Calculated properties

| Crystal | Space group | System | Theory | Remark | Result |
|---|---|---|---|---|---|
| V3FeN | Cmcm | - | PBEsol+DMFT | - | max. long-lived d moment (PM state) 0.311 μB; largest instantaneous d-shell moment m_inst 1.828 μB; quasiparticle mass enhancement 1.364 |
| neptunium disilicide | C2/c | Nb-on-Np substitution, 1 of 8 replaced | PBEsol | - | energy of substitution 0.69 eV |
| Pd1 S1 Sn1 | P213 | (001) surface, slab thickness = 6.1 Å | r2SCAN | - | E_surf 0.69 J/m² |
| La2 Sn2 Sr1 | P4/mbm | (100) surface, slab thickness = 4.5 Å | LDA | doubtful: it includes the strain energy of another functional's geometry | E_surf 0.96 J/m² |
| Nb4B2SnGe | P-6m2 | neutral Ge vacancy, 32-atom cell, from the pure elements | HSE06 | doubtful: it includes the strain energy of another functional's geometry | formation enthalpy 2.67 eV |
| Sb4 Te7 Y1 | P-3m1 | Si-on-Sb substitution (6-fold site), 1 of 12 replaced | PET-OMat-S (machine-learned potential) | doubtful: it includes the strain energy of another functional's geometry | energy of substitution 0.55 eV |
| Bi2 Fe1 | I4/mcm | - | HSE06 | - | magnetic moment 0.92 μB per atom |
| Bi2 Cl2 S1 Te1 | P3m1 | O-on-Cl substitution (site 1 of 2), 1 of 8 replaced | r2SCAN+D3(BJ) | - | lattice parameter a 4.081 Å; c lattice constant 12.46 Å; average bond length at the dopant site (3 nearest neighbors) 2.266 Å; change in cell volume per atom -1.957 % |
| As2 Co4 Hf1 | P42/mnm | - | r2SCAN | doubtful | incompressibility 178 GPa |
| Br1 Sb1 Sr2 | I41/amd | (101) surface, slab thickness = 5.8 Å | r2SCAN+D4+SOC | - | EA 1.53 eV |
| Cd1 Cu2 Ge1 S1 Te3 | Cm | P-on-Te substitution (site 1 of 2), 1 of 12 replaced | r2SCAN | - | energy of substitution 0.66 eV |
| Mg4ZnSe5 | I-4m2 | - | PBEsol | - | static dielectric constant κ 7.8 |
| Bi1 In1 Se2 | R3m | (11-20) surface, slab thickness = 6.3 Å | HSE06 | - | average distance from each atom to its closest neighbor 2.726 Å; distance between the top and bottom atomic planes of the slab 4.547 Å; closest atom–atom distance 2.600 Å |
| Co14Al23Ge | P1 | - | vdW-DF2 | - | electronic density of states near the Fermi level (within about 0.4 eV) 0.548 states/eV per atom |
| Ca2 Sb3 Sr3 | P63/mcm | Ba-on-Ca substitution, 1 of 8 replaced | HSE06 | doubtful: it includes the strain energy of another functional's geometry | energy of substitution -0.01 eV |
| geikielite (MgTiO3) | R-3 | C substituting for O, 1 in 24 | r2SCAN | - | total spin moment per cell 2 μB; maximum local spin moment 1.074 μB |